zinc-blende carborundum was studied in SCAN (remark: doubtful: it includes the strain energy of another functional's geometry), where its total-energy difference E − E_R3m equals 1.27 meV atom⁻¹.